Calculated properties

DFT (PBEsol) gives a neutral As-on-Sb antisite (next to 4 In) in InAlAsSb (space group P3m1) (32-atom cell, from the pure elements) an E_form of -0.42 eV.
DFT-LDA gives GaMn4Ge (space group Cmcm) a net spin moment of 2.11 Bohr magnetons per atom.
HSE06 hybrid DFT gives the (010) surface plane of BiPbFr (space group Imm2) (slab thickness = 10.8 Å) a theoretical minimum direct band gap of 0.931 eV.
DFT (PBEsol) predicts that the (100) surface plane of rutile-type chromium(IV) oxide (slab thickness = 6.6 Å) has a net spin moment of 0.67 Bohr magnetons per atom.
r2SCAN+D3(BJ) gives VMo2TaS8 (space group P3m1) a largest on-site spin moment of 0.986 μB.
PBEsol+D3 predicts that the (110) surface plane of ordered BeSe0.5Te0.5 (space group I-42d) (slab thickness = 9.5 Å) has a theoretical minimum direct band gap of 2.266 eV.
SCAN predicts that a neutral Mg self-interstitial (Mg_i) in Zn4YMg (space group P6/mmm) (36 atoms per supercell, pure elements as reference) (remark: doubtful: it includes the strain energy of another functional's geometry) has an E_form of 1.01 eV.
r2SCAN meta-GGA predicts that SnAlBa2As (space group P2_1/m) has a mean nearest-neighbor distance dNN(Al) of 2.374 Å.